Calculated properties

rhombohedral TiAg₃Y₃S₈ (R3̄m, rhombohedral) was studied in DFT-r2SCAN (remark: has imaginary modes; without LO-TO splitting), where its highest optical phonon frequency at Γ equals 301 cm⁻¹. Within r²SCAN+rVV10, monoclinic sodium tetrafluoroantimonate(III) (P2₁/c, monoclinic) (remark: without LO-TO splitting) is found to have a highest optical phonon frequency at Γ of 573 cm⁻¹. trigonal Pd₃P₂Se₆S₂ (P3̄m1, trigonal) was studied in r²SCAN+rVV10 (remark: without LO-TO splitting), where its highest optical phonon frequency at Γ equals 699 cm⁻¹. Within r²SCAN+U, orthorhombic CaNi₂FeP₃O₁₂ (Imma, orthorhombic) (remark: without LO-TO splitting) is found to have a highest optical phonon frequency at Γ of 1115 cm⁻¹. Within r²SCAN+rVV10, monoclinic Sn₂PbCl₆ (P2₁/c, monoclinic) (remark: has imaginary modes; without LO-TO splitting) is found to have a highest optical phonon frequency at Γ of 252 cm⁻¹. tetragonal MoTiMnO₆ (P4₂nm, tetragonal) was studied in r²SCAN+U (remark: has imaginary modes; without LO-TO splitting), where its highest optical phonon frequency at Γ equals 805 cm⁻¹. Within r²SCAN+U, trigonal IrNiLaO₆ (P312, trigonal) (remark: has imaginary modes; without LO-TO splitting) is found to have a highest optical phonon frequency at Γ of 738 cm⁻¹. Within DFT-r2SCAN, Y2Cr2C3 (C2/m) (remark: without LO-TO splitting) is found to have a highest optical phonon frequency at Γ of 653 cm⁻¹. monoclinic Mn₂Ca₁₁N₁₀ (Cm, monoclinic) was studied in DFT-r2SCAN (remark: without LO-TO splitting), where its highest optical phonon frequency at Γ equals 863 cm⁻¹. Within DFT-r2SCAN, rhombohedral Hf₃K₂OF₁₂ (R3̄m, rhombohedral) (remark: without LO-TO splitting) is found to have a highest optical phonon frequency at Γ of 687 cm⁻¹. rhombohedral Ru₂O₃F₃ (R3̄, rhombohedral) was studied in PBEsol+U (remark: without LO-TO splitting), where its highest optical phonon frequency at Γ equals 850 cm⁻¹. Within r²SCAN+U, trigonal MnCaSbO₆ (P3̄1c, trigonal) (remark: without LO-TO splitting) is found to have a highest optical phonon frequency at Γ of 664 cm⁻¹. Within r²SCAN+U, trigonal Mn₂BaF₆ (P3̄1m, trigonal) (remark: without LO-TO splitting) is found to have a highest optical phonon frequency at Γ of 412 cm⁻¹. Within DFT-r2SCAN, SrTe2O6 (P312) (remark: has imaginary modes; without LO-TO splitting) is found to have a highest optical phonon frequency at Γ of 663 cm⁻¹. calcium magnesium orthosilicate olivine was studied in DFT-r2SCAN (remark: without LO-TO splitting), where its highest optical phonon frequency at Γ equals 966 cm⁻¹. rhombohedral Fe₄NiZnO₈ (R3m, rhombohedral) was studied in r²SCAN+U (remark: without LO-TO splitting), where its highest optical phonon frequency at Γ equals 664 cm⁻¹.